DFT results

1. Mg4TeS3 (space group Amm2): LDA (VWN) (remark: doubtful: it includes the strain energy of another functional's geometry) energy of mixing from MgTe and MgS in the P42/mnm structure 33.61 meV/atom
2. Mg2TeS (space group Cmmm): SOGGA (remark: doubtful: the cell and its end members may not have kept one structure) energy of mixing from MgTe and MgS in the P42/mnm structure 19.60 meV/atom